Computed values

* InGaZnO<sub>4</sub> in the amorphous state, O atom (of a hydroxyl; neighbours Ga at 1.95 Å (which has 4 O), In at 2.24 Å (6 O), In at 2.57 Å (5 O); H at 0.969 Å; 0.97 Å from the defect) at interstitial H (charge +1; as a hydroxyl; nearest metals Ga at 2.5 Å, In at 2.6 Å, In at 2.8 Å, Zn at 2.8 Å and Ga at 2.8 Å): r2SCAN with a full core hole (remark: such values missed their lab check; a learned potential made the glass) O K-edge onset energy relative to that of the same atom in the defect-free cell 2.17 eV, defect-induced shift of the same atom's O K-edge absorption centroid 0.81 eV
* grain-boundary Ag in fcc Cu, S11 (113)[1-10] symmetric tilt boundary, substituting on the most open Cu site, one solute atom per 0.85 nm²: r2SCAN meta-GGA (remark: this method missed its lab check) energy change on moving the solute from a substitutional site in bulk Cu to the segregation site -0.25 eV
* bare (110)-oriented molybdenum surface, Cl atom (in ClW; bonded to W) of reacted WCl5 (split into ClW (on Mo) and 4 × Cl (on Mo)), coverage 0.89 per nm²: r2SCAN on r2SCAN+rVV10 geometries (remark: other products may be lower) ground-state QTAIM charge of Cl -0.59 e
* diamond cubic silicon, interstitial Cd atom, net spin 1 μB at charge +1 and 0 μB at charge 0, in a metastable form at charge 0: HSE06 hybrid DFT (remark: one charge is never the lowest (negative U)) (0/+1) defect level above the top of the valence band 0.91 eV, (0/+1) defect level below the bottom of the conduction band 0.23 eV
* CHCCHCO* → CHCCHC* + O* on Rh(111): optB88-vdW//rev-vdW-DF2 (remark: not checked against measurements) Δ<sub>r</sub>E for separately adsorbed species 0.17 eV
* perovskite SrTiO3 with 1 Al for Ti and 1 Nb for Ti in 8 formula units, lowest arrangement found, stress-free, space group Pm, pseudocubic axes a ≤ b ≤ c: DFT (PBEsol) (remark: not checked against measurements) lattice parameter along the a axis 3.883 angstrom, unit-cell dimension b 3.883 angstrom, c-axis lattice constant 3.904 angstrom, unit-cell volume per formula unit (V/Z) 58.85 Å³, mean metal–anion–metal bridging angle between octahedra 171.8 deg
* an O vacancy with added H near the interface of amorphous Al2O3 on amorphous InGaZnO4, 6.6 Å into the amorphous InGaZnO4 from interface 2: r2SCAN meta-GGA (remark: one site in one model; one charge is only metastable; the passivant doesn't stay bonded at the defect; includes a wider rearrangement of the stack; the same calculation in HSE06 missed its lab check) (+3/+2) charge transition level above the VBM of amorphous InGaZnO<sub>4</sub> 2.66 eV
* CHF<sub>3</sub> adsorbed on hydroxylated wurtzite ZnO(10-10), with 3.0 terminal OH, 3.0 bridging OH and 3.0 H<sub>2</sub>O per nm², coverage 0.75 per nm², intact: HSE06-D3//r2SCAN+rVV10 (remark: not checked against measurements) adsorption energy E<sub>ads</sub> (negative = exothermic) -0.25 eV
* H-covered InP(001)-2×2, neutral Te atom on P's site, one H on each dimer, 1.39 nm² cell: r2SCAN+rVV10 (remark: this method missed its lab check; the dopant has lost some of that site's bonds) segregation energy from the ninth atomic layer to the top atomic layer (a threefold site next to one anion) (negative if favourable) -1.02 eV
* gas-phase reaction TeH(NiPr2) → TeH(NHiPr) + propene: PBE0-D3(BJ) (remark: not checked against measurements) enthalpy of reaction at 298 K 75.0 kJ mol⁻¹, ΔS of reaction at T = 298 K and p = 1 bar 190 J/(mol K)
* wurtzite GaN with In on 33.3% of the cation sites, (0001) film at -1% biaxial strain, one quasi-random Ga32In16N48 cell: DFT-LDA (remark: not checked against measurements) open-circuit LA velocity along c, v<sub>L</sub>^D 7.32 km s⁻¹
* gas-phase reaction InCp + NH3 → In(NH2) + CpH: ωB97M(2)//PBE0-D3(BJ) (remark: not checked against measurements; the saddle lies below the separated products; the barrier from the reactants' complex may be much higher) single-step enthalpy of the transition state relative to separated reactants at 298 K 117.9 kJ mol⁻¹
* zinc-blende boron phosphide, Na substituting for B: DD-RSH-CAM shortest Na–P bond length, q = +2 2.34 angstrom, off-centre displacement of the Na atom at charge +2 0.75 angstrom, shortest Na–P bond length, q = +1 2.31 angstrom, off-centre displacement of the Na atom at charge +1 0.71 angstrom, shortest Na–P bond length, q = 0 2.31 angstrom, off-centre displacement of the Na atom at charge 0 0.75 angstrom
* the gas-phase reaction Ni(CO)3(OH2) → Ni(CO)2(OH2) + CO: a collision-limit estimate on ωB97M(2)//PBE0-D3(BJ) (remark: not checked against measurements) log10 of the upper limit to the high-pressure-limit rate constant (s⁻¹) at 200 °C 3.2, log10 of the upper limit to the high-pressure-limit rate constant (s⁻¹) at 300 °C 5.7, log10 of the upper limit to the high-pressure-limit rate constant (s⁻¹) at 400 °C 7.5
* aqueous species Hf(H<sub>3</sub>SiO<sub>4</sub>)(OH)<sub>4</sub>(H<sub>2</sub>O)⁻, octahedral, singlet, ligand bound by 1 O, protonated at O ×3; ligand, in any protonation state: silicate: ωB97M-V/SMD//B3LYP-D4 with 12 explicit outer waters net IAO charge on the outer-sphere waters -0.26 e
* one W atom on a defect-free, freestanding hexagonal SiO<sub>2</sub> bilayer: HSE06+rVV10 on r2SCAN+rVV10 geometries (remark: the same calculation in r2SCAN+rVV10 missed its lab check; a lower site may be missing) adsorption energy at the most stable site, relative to the isolated atom (positive = bound) 0.71 eV
* the gas-phase reaction cyclo[C(CH2CH3)(SiI3)CHCHCHCH] → cyclo[CHCHCHCHCI(CH2CH3)] + SiI2: r2SCAN-D4//PBE0-D3(BJ) (remark: not checked against measurements) enthalpy of reaction at 298 K 276.1 kJ mol⁻¹
* gas-phase reaction ZrI(NMe2)3 → Zr(NMe2)3 + I: a collision-limit estimate on CCSD(T)//PBE0-D3(BJ) (remark: not checked against measurements) log10 of the upper limit to the high-pressure-limit rate constant (s⁻¹) at 200 °C -26.4, log10 of the upper limit to the high-pressure-limit rate constant (s⁻¹) at 300 °C -18.8, log10 of the upper limit to the high-pressure-limit rate constant (s⁻¹) at 400 °C -13.5
* vapor-phase conversion of RhCl3 into RhHCl3I via HI oxidative addition: ωB97M-V//ωB97X-D3(BJ) (remark: this method missed its lab check on transition metals' reaction enthalpies; a ground state's spin is unsure; a species has a lower, rearranged form) ΔH<sub>rxn</sub> at 298 K -10.1 kJ mol⁻¹, Gibbs free energy of reaction at 100 °C and 1 bar 37.9 kJ mol⁻¹, Gibbs free energy of reaction at 200 °C and 1 bar 50.8 kJ mol⁻¹, Gibbs free energy of reaction at 300 °C and 1 bar 63.5 kJ mol⁻¹, Gibbs free energy of reaction at 400 °C and 1 bar 76.1 kJ mol⁻¹
* Co(acac)3 adsorbed on Al/Co-terminated CoAl(110), acac: acetylacetonate: detailed balance with unit sticking on optB88-vdW//rev-vdW-DF2 (remark: the same calculation in rev-vdW-DF2 missed its lab check on binding energies) log10 k<sub>des</sub> (s⁻¹) at 200 °C -1.3, log10 k<sub>des</sub> (s⁻¹) at 300 °C 2.9, log10 k<sub>des</sub> (s⁻¹) at 400 °C 5.8
* a-HfO<sub>2</sub> (6.7 OH/nm²), reaction O-H* + Hf(MeCp)2Me(OMe) → O-Hf(MeCp)2Me* + MeOH (Hf(MeCp)2Me(OMe) = methoxo(methyl)bis(methylcyclopentadienyl)hafnium) at a full inhibitor layer of trimethoxy(propyl)silane (bound by Si(nPr)(OMe)3 + H* → SiC5H13O2* + CH4O; 2.5 per nm²), 1.19 nm² cell, gas at 10 Pa: transition-state theory on r2SCAN+rVV10 (remark: not checked against measurements; a structure isn't fully relaxed; from a constrained structure, not a true saddle; one patch of a glass that a learned potential made; with estimated vibrations) log10 of the frequency factor for reaction of the adsorbed molecule in s⁻¹ at 250 °C 10.8, log10 of the first-order rate constant for reaction of the adsorbed species, in s⁻¹, at 250 °C -33.8
* (0001)-oriented β-Si<sub>3</sub>N<sub>4</sub> functionalized with OH (6.0 nm⁻²) and NH (6.0 nm⁻²), ordered monolayer of the silanetriol C12H28O3Si (O-H* + R-Si(OH)3 → O-Si(OH)2R* + H2O, R = dodecyl): optB88-vdW on rev-vdW-DF2 geometries (remark: this kind of calculation missed its lab check; the silanes aren't cross-linked) surface coverage giving the lowest energy per molecule, out of 2 and 4 2.00 molecules/nm²
* amorphous indium zinc oxide with an atomic In:Zn ratio of 1:3, O atom (bonded to 2 In and 2 Zn; 3.81 Å from the defect) at an O vacancy (charge 0; the missing O was bonded to 2 In and 2 Zn; nearest metals Zn at 1.6 Å, In at 2.0 Å, Zn at 2.2 Å, In at 2.6 Å and Zn at 2.7 Å): r2SCAN meta-GGA (remark: not checked against measurements; a learned potential made the glass; it may ionize in a larger cell; with the core hole its sign may differ) initial-state oxygen 1s core-electron binding energy minus its mean value in the film without defects -0.06 eV, initial-state O 1s core-level binding energy shift relative to the same atom in the defect-free structure 0.04 eV
* self-trapped-hole peroxide center with net charge +2 in amorphous In-Ga mixed oxide ([In]:[Ga] = 3:1), on atoms within a few Å of an O site at the top of the valence band, originally bonded to Ga at 2.03 Å, In at 2.08 Å, In at 2.08 Å, Fermi level at the conduction band minimum, against the perfect film: r2SCAN meta-GGA (remark: a learned potential made the glass; not checked against measurements, and a related check on crystals missed; one site in one model) energy required to form the defect in charge state +2 2.18 eV